* SnH5C2PO3 (space group #9): r²SCAN+rVV10 mean electron mass 1.30 electron masses
* CaWF5 (space group #14): HSE06 sizes of the largest moments within atomic spheres (W) 1.43 μB
* LaScGa (space group #63): r²SCAN energy of formation -0.48 eV per atom
* KNaRe2O8 (space group C2/m): r²SCAN shifted to the HSE06 gap onset of direct absorption at 1 per μm 5.87 eV, calculated onset above band gap 0.04 eV, onset of direct absorption at 10 per μm 5.90 eV, direct absorption at 589 nm 0.00 per μm, efficiency of an ideal solar cell 0.5 μm thick by direct absorption 0.0 %
* KHSe3 (space group #2): r²SCAN+rVV10 nearest neighbours (H–Se) 1.48 Å, nearest neighbours (Se–Se) 2.40 Å, nearest neighbours (K–Se) 3.25 Å
* HfMo3 (space group #71): r²SCAN energy of formation -0.06 eV per atom
* AgCr2O6 (space group P-1): r²SCAN+U electrons per atom (filled shells, Ag 4d) 9.7, band centre from the valence band top (filled shells, Ag 4d) -2.39 eV, electrons per atom (filled shells, Cr 3d) 3.9, band centre from the valence band top (filled shells, Cr 3d) -5.04 eV, electrons per atom (filled shells, O 2p) 4.7, band centre from the valence band top (filled shells, O 2p) -4.22 eV
* GaSbO4 (gallium antimonate) (space group #14): r²SCAN electrons per atom (filled shells, Sb 5p) 1.1, band centre from the valence band top (filled shells, Sb 5p) -5.16 eV, electrons per atom (filled shells, O 2p) 5.0, band centre from the valence band top (filled shells, O 2p) -2.91 eV
* ZrCu4Ag (space group #216): r²SCAN volume 13.9 Å³ per atom
* WCrRh6 (space group P-6m2): r²SCAN mean Bader charge (W) 1.10 e, mean Bader charge (Cr) 1.03 e, mean Bader charge (Rh) -0.36 e
* Y8NTe4Se3 (space group R-3m): r²SCAN+rVV10 states at Fermi level with spin-orbit coupling 0.38 per eV per atom
* Ag8In2Ga (space group #12): r²SCAN unscreened plasma energy of free electrons 7.22 eV, least unscreened plasma energy over polarisations 7.01 eV, lowest plasmon 8.74 eV, plasmonic quality −ε1/ε2 at 633 nm 1.3, sunlight absorbed by an opaque piece 19 %, daylight through a 10 nm film 28 %